Computed values

formula & space group & functional & remark & result & lab value \\
\hline
Ge–Si0.34375Ge0.53125Sn0.125 heterointerface, strained to Ge (001) & - & HSE06 + SOC & - & electron barrier from the first layer into the second -0.000405 eV; hole barrier from the first layer into the second 0.102 eV; theoretical first layer's gap 0.716 eV; theoretical second layer's gap 0.817 eV & - \\
Pmmn TaNi3(010) on R-3m LaCuO2(11-20) & - & r2SCAN+rVV10 with HSE06 band edges & this method failed a lab check: a barrier's change between two metals on one substrate & electron barrier 1.01 eV; hole barrier 2.80 eV & - \\
ZnCdSe (Zn content 50%)–CdMgS (Cd content 62.5%) heterointerface, strained to Zn0.75Cd0.25Se (001) & - & HSE06 + SOC & - & electron barrier from the first layer into the second 0.189 eV; hole barrier from the first layer into the second 0.929 eV; theoretical first layer's gap 1.73 eV; theoretical second layer's gap 2.85 eV & - \\
W in the Pt matrix (T = 700 K) & - & r²SCAN & - & segregation energy at the deepest site -0.300 eV; volume added per dissolved atom -0.119 Å³ & - \\
YOI/SiH heterobilayer & - & r2SCAN+rVV10 & - & binding energy 7.56 meV/Å²; spacing 2.93 Å; interface dipole -0.0304 eV & - \\
Fm-3m RbBr(110) on Pnma LaYO3(100) & - & r2SCAN+rVV10 with HSE06 band edges & - & valence offset (film less substrate) -1.13 eV; conduction offset (film less substrate) -2.12 eV & - \\
Fm-3m BaSe(100) on I4/mmm Sr4P2O(001), fit 2 & - & r2SCAN+rVV10 & - & work of separation 0.464 J/m²; shortest distance across 3.07 Å; interface dipole -0.118 eV & - \\
tetragonal NiF2(100)/tetragonal ZnF2(100) stack & - & r2SCAN+rVV10 & - & work of separation 1.84 J/m²; shortest distance across 1.98 Å; interface dipole 0.217 eV & - \\
Bi(0001) on BiOCl(001) (matlockite structure) & - & r2SCAN+rVV10 & - & spacing 3.08 Å & - \\
P-3m1 PtTe2(0001) on Pmc21 AlGaN2(010) [wurtzite (10-10)] & - & r2SCAN+rVV10 with HSE06 band edges & this method failed a lab check: a barrier's change between two metals on one substrate & electron barrier 2.44 eV; hole barrier 1.95 eV & - \\
orthorhombic TiSi(210)/cubic NbN(100) stack & - & r2SCAN+rVV10 & - & work of separation 1.86 J/m²; shortest distance across 1.92 Å; contact potential 1.24 eV & - \\
ScHf & P-6m2 & r²SCAN & - & shear modulus 51 GPa; Young's modulus 127 GPa & - \\
monoclinic La2SiO5(10-1)/trigonal MgCl2(0001) stack & - & r2SCAN+rVV10 & - & work of separation 0.258 J/m²; shortest distance across 2.99 Å; interface dipole 0.313 eV & - \\
scandium orthoaluminate perovskite & - & r²SCAN & - & bulk modulus 229 GPa & bulk modulus = 232 GPa (orthorhombic perovskite, 298 K) \\
Na0.5Ag0.5TaO3–Sr0.5Ca0.5Sn0.25Ti0.75O3 heterointerface, strained to K0.5Ag0.5TaO3 (001) & - & a dielectric-dependent hybrid + SOC & - & hole barrier from the first layer into the second 0.428 eV; theoretical first layer's gap 3.62 eV; theoretical second layer's gap 3.94 eV & - \\
tetragonal ZnF2(100)/trigonal HfSe2(0001) heterointerface & - & r2SCAN+rVV10 with HSE06 band edges & - & valence offset (film less substrate) -4.07 eV; conduction offset (film less substrate) 1.09 eV & - \\
Fm-3m Co2FeGa(110) on P21/c Ba3As14(010) & - & r2SCAN+rVV10 & - & shortest distance across 2.27 Å; interface dipole 0.122 eV & - \\
P-3m1 PdTe2(0001) on Fm-3m Ir(111) & - & r2SCAN+rVV10 & - & work of separation 2.31 J/m²; shortest distance across 2.58 Å; contact potential -0.742 eV & - \\
I4/mmm Ba3In2O6(001) on I4/mmm Ba2ZnN2(001) & - & r2SCAN+rVV10 with HSE06 band edges & - & valence offset (film less substrate) -1.62 eV; conduction offset (film less substrate) -0.690 eV & - \\
Al0.625Ga0.375As0.9375Sb0.0625/Ge on Ge(110) & - & HSE06 + SOC & this method failed a lab check: barrier for electrons & electron barrier from the first layer into the second -0.182 eV & - \\
P63/mmc Hf(10-10) on Pmc21 AlGaN2(010) [wurtzite (10-10)], fit 3 & - & r2SCAN+rVV10 & - & shortest distance across 2.12 Å; interface dipole 0.119 eV & - \\
cubic DyH2(111) on a cubic GaSb(110) substrate & - & r2SCAN+rVV10 with HSE06 band edges & this method failed a lab check: a barrier's change between two metals on one substrate; 4f levels left out & electron barrier 0.440 eV; hole barrier 0.175 eV & - \\
cubic ScS(100) on a cubic ZrO2(111) substrate & - & r2SCAN+rVV10 with HSE06 band edges & this method failed a lab check: a barrier's change between two metals on one substrate & electron barrier 0.490 eV; hole barrier 4.51 eV & - \\
Fm-3m Cu(110) on Fm-3m PbF2(110), fit 3 & - & r2SCAN+rVV10 with HSE06 band edges & this method failed a lab check: a barrier's change between two metals on one substrate & electron barrier 1.78 eV; hole barrier 3.65 eV & - \\
PtTeS/Mo0.25W0.75Te2 heterobilayer & - & r2SCAN+rVV10 & unreliable, as it has next to no gap & binding energy 18.0 meV/Å²; spacing 3.49 Å; interface dipole 0.632 eV & - \\
tetragonal Sn(100)/cubic YSb(100) stack & - & r2SCAN+rVV10 & - & work of separation 0.755 J/m²; shortest distance across 2.98 Å; contact potential 0.0141 eV & - \\
cubic MgO(100)/tetragonal CaHBr(001) heterointerface & - & r2SCAN+rVV10 with HSE06 band edges & - & valence offset (film less substrate) 0.863 eV; conduction offset (film less substrate) 2.40 eV & - \\
monoclinic ZrSe3(001)/monoclinic La2Si2O7(011) stack & - & r2SCAN+rVV10 & - & work of separation 0.327 J/m²; shortest distance across 3.26 Å; interface dipole 0.789 eV & - \\
orthorhombic Hf3AlN(001)/tetragonal CuGaTe2(103) stack & - & r2SCAN+rVV10 & - & shortest distance across 2.11 Å; interface dipole -0.733 eV & - \\
tetragonal AgGaTe2(101)/hexagonal GaN(11-20) heterointerface & - & r2SCAN+rVV10 with HSE06 band edges & - & valence offset (film less substrate) 1.61 eV; conduction offset (film less substrate) -0.532 eV & - \\
Lu3Re on amorphous HfO2 & - & r²SCAN & a learned potential made the glass; this method failed a lab check: effective work function on HfO₂ & effective work function 3.27 eV & - \\
tetragonal MnIr(112) on an orthorhombic YAlO3(001) substrate & - & r2SCAN+rVV10 with HSE06 band edges & this method failed a lab check: a barrier's change between two metals on one substrate & electron barrier 4.08 eV; hole barrier 3.28 eV & - \\